Ni2Cu3AlIn4 (Cm, monoclinic) by MACE-MPA-0 (machine-learned potential) -> B0 93 GPa